DFT results

Task: estimate the HSE03 result for Rh4NiRuAl6 [No. 139].
Answer: density of states within about 0.4 eV of the Fermi level 0.235 states/eV per atom

Task: estimate the GGA-PBEsol result for K2SCl6 [No. 225].
Answer: volume 25.0 Å³ per atom

Q: What does DD-r2SCANH give for CsIrTe2 [R-3m]?
A: The calculated band gap is 1.59 eV.

Task: estimate the HSE result for Sc3Cu2 [No. 139] (at 4 gigapascals).
Answer: density of states within about 0.2 eV of the Fermi level 0.796 states/eV per atom

Q: What does r²SCAN give for Be2Zn3Se3TeS [No. 8]?
A: The formation energy is -0.82 eV per atom.

Q: What does DFT-LDA give for Rb2AuBr [R-3m]?
A: The formation energy is -1.03 eV per atom.

Q: What does HSE give for CsCdTlF4 [I4mm]?
A: The mean electron effective mass is 0.58 electron masses.

Task: estimate the PET-MAD-S 1.6 (machine-learned potential) result for CaAlF6 [No. 225] (+1.5% uniaxial strain parallel to [111]).
Answer: lowest optical phonon at the zone centre (negative if imaginary) -42.30 cm⁻¹

Task: estimate the r²SCAN result for Hf2GaN [No. 194].
Answer: volume 15.4 Å³ per atom

Task: estimate the r²SCAN result for Cd4SnSe2Te3 [R3m] (on the lattice of Pb4SnSe2Te3).
Answer: calculated band gap 0.20 eV

Q: What does r²SCAN give for Cs2ZrBr5I [No. 107] (ε_biax = -0.8% in the (100) plane) (remark: without LO-TO splitting)?
A: The highest zone-center phonon frequency is 225 cm⁻¹.

Q: What does r²SCAN give for corundum vanadium(III) oxide [No. 167] (remark: doubtful; without LO-TO splitting)?
A: The highest zone-center phonon frequency is 570 cm⁻¹.